DFT results

* rhombohedral ThOsH6 [R-3m], P = 4 GPa: HSE06 hybrid DFT calculated direct gap Eg,dir 3.707 eV
* rhombohedral ordered Ga0.75Al0.25P0.25As0.75 [R3m]: HSE06 hybrid DFT calculated direct gap Eg,dir 1.835 eV
* rutile GeO2 [P42/mnm], +2.25% shear, axes [001] and [110]: B3LYP calculated direct gap Eg,dir 3.647 eV, ΔE vs. the undeformed cell 2.241 meV atom⁻¹, shear stress component 3.305 GPa; vs measured: unstrained GeO2 (rutile, P42/mnm): band gap = 4.68 eV
* monoclinic CH5NO2 [Pc], P = 2 GPa: DD-RSH-CAM calculated direct gap Eg,dir 9.479 eV
* rhombohedral ordered SnPbSe0.5Te1.5 [R3m]: r2SCAN+rVV10+SOC (remark: doubtful: the gap is so narrow that the bands may be crossed or inverted) calculated direct gap Eg,dir 0.055 eV
* tetragonal HfGeN2O [I4mm]: HSE06 hybrid DFT calculated direct gap Eg,dir 2.135 eV
* trigonal Ga5AlP3As3 [P3m1]: HISS calculated direct gap Eg,dir 2.138 eV
* trigonal CsSrTlI6 [P312]: r2SCAN meta-GGA calculated direct gap Eg,dir 1.301 eV
* MgGa4O7 [C2/c], at 6 GPa: r2SCAN meta-GGA calculated direct gap Eg,dir 3.564 eV
* tetragonal ScTaO4 [I41md]: evGW0@r2SCAN calculated direct gap Eg,dir 5.525 eV
* CuAl2SbSe2 [I-4m2]: TASK calculated direct gap Eg,dir 1.224 eV
* orthorhombic PbTi2O5 [Pmmn], same cell size and shape as CaTi2O5: GW (G₀W₀@HSE06) calculated direct gap Eg,dir 4.496 eV
* cubic LaNiSb [F-43m]: DFT (PBEsol) calculated direct gap Eg,dir 0.824 eV
* B3 BeTe, ε = -2.25% along [110], all other strain components zero: r2SCAN meta-GGA calculated direct gap Eg,dir 3.766 eV; vs measured: unstrained BeTe (zinc blende, F-43m): smallest direct gap = 4.1 eV (300 K, optical reflection)
* tetragonal Na2LiSbSe4 [I-4], same cell size and shape as Na2LiPSe4: DFT-LDA calculated direct gap Eg,dir 0.717 eV
* orthorhombic Cs2H2FBr3 [Fmm2]: evGW0@r2SCAN calculated direct gap Eg,dir 7.120 eV